Formula & Space group & Case & Theory & Computed widest gap near the Fermi level [eV] & Computed gap between filled and empty levels [eV] & observed \\
\hline
WMo3Se2Te6 & Pm & neutral Te-on-Se antisite (next to 1 Mo and 2 W), 24-atom cell & HSE06@PBE & 1.128 & 1.128 & - \\
LaLuO$_{3}$ & P-3m1 & - & HSE06@PBE & 5.705 & 5.705 & LaLuO3 (perovskite, Pnma): optical gap = 5.6 eV \\